crystal  symmetry  theory  remark  top zone-centre optical mode [1/cm]  experiment
SrLa2Ti3O10  Cmcm  DFT (r2SCAN)  without LO-TO splitting  891  -
elpasolite-type GaNaK2F6  -  r2SCAN+rVV10  without LO-TO splitting  568  -
Rb6W2MoO12 (rubidium tungsten molybdenum oxide)  Fddd  DFT (r2SCAN)  without LO-TO splitting  937  -
germanium telluride  P63mc  HSE06+D3  without LO-TO splitting  238  GeTe (rhombohedral, R3m): highest zone-centre phonon = 123 cm⁻¹ (A1 mode, Raman)
CuC4N3  Fdd2  DFT (r2SCAN)  without LO-TO splitting  2308  -
NaLi2Cl3 (sodium lithium chloride)  Cmc21  DFT (r2SCAN)  without LO-TO splitting  371  -
TlAsTe2  R-3m  r2SCAN+rVV10  without LO-TO splitting  160  -
KLuO2 (potassium lutetium oxide)  R-3m  hybrid DFT (HSE06)  without LO-TO splitting  501  -
Mg7H12F2  C2/m  hybrid DFT (HSE06)  without LO-TO splitting  1502  -
Pr4Sc3Rh5O18 (praseodymium scandium rhodium oxide)  P21  DFT (r2SCAN)  without LO-TO splitting  703  -
In6LuP7S28  I-4  r2SCAN+rVV10  without LO-TO splitting  568  -
Hg4Rb3Ge3F19  C2/m  hybrid DFT (HSE06)  without LO-TO splitting  682  -
Pb2Si2PoO8  R-3m  r2SCAN+rVV10  without LO-TO splitting  1041  -
PbClF  P-62m  r2SCAN+rVV10  without LO-TO splitting  271  -
Ba2CaB2O6  R-3m  DFT (r2SCAN)  without LO-TO splitting  1230  -
copper beta-alumina (Al11CuO17)  -  DFT (r2SCAN)  without LO-TO splitting  1231  -